Simulation summary

monoclinic intermetallic Ba5Hg [C2/m, #12] by hybrid DFT (HSE06) (remark: without LO-TO splitting) -> highest zone-center phonon 83 cm-1
rhombohedral CuSiSbS [R3m, #160] by MACE-MPA-0+D3(BJ) (machine-learned potential) (remark: without LO-TO splitting) -> highest zone-center phonon 448 cm-1
tetragonal Cd3SeTe2 [I4/mmm, #139] by DFT-PBEsol (remark: without LO-TO splitting) -> highest zone-center phonon 134 cm-1
cubic intermetallic MnIrCoSn [F-43m, #216] by PET-OMat-S (machine-learned potential) (remark: without LO-TO splitting) -> highest zone-center phonon 211 cm-1